DFT results

underdense amorphous InGaZnO4 of density 5.53 g/cm³, O atom (bonded to 1 In, 1 Ga and 1 Zn; 3.30 Å from the defect) at an O vacancy holding one H (charge -1; as H on metal; the missing O was bonded to 2 In and 1 Zn; nearest metals Zn at 1.7 Å, In at 1.7 Å, In at 2.3 Å, Zn at 3.2 Å and In at 3.3 Å) | r2SCAN (remark: such values missed their lab check; a learned potential made the glass; metals trap two of the electrons, and in HSE06 such forms are almost never as stable as charge +1) | quadrupole coupling C_Q of ¹⁷O 4.07 MHz | field-gradient asymmetry η 0.75